At the HSE06 level, SrRu₂PbO₆ (P4/mmm) (pressure: 2 GPa) shows a calculated electronic band gap of 0.00 eV.